HSE06 on r²SCAN geometries run on a-InGaZnO4 obtained at a quenching rate of 270 K ps⁻¹, O atom (bonded to 1 In, 1 Ga and 1 Zn; 3.53 Å from the defect) at interstitial H (charge -1; as H on metal; nearest metals In at 1.9 Å, In at 1.9 Å, Zn at 2.9 Å, Ga at 3.1 Å and Zn at 3.7 Å) (remark: such values missed their lab check; a learned potential made the glass; usually not the lowest form at this charge) finished: quadrupole coupling C_Q of ¹⁷O = 5.59 MHz